[r²SCAN] TaC in #225, helium interstitial migration, at the highest-energy saddle point for 3D diffusion, He coordinated by 2 C and 2 Ta: nearest He–C separation = 1.84 Å, nearest He–Ta separation = 1.85 Å, distance between the He atom and the closest C site of the perfect lattice = 1.58 Å, helium hopping distance = 2.23 Å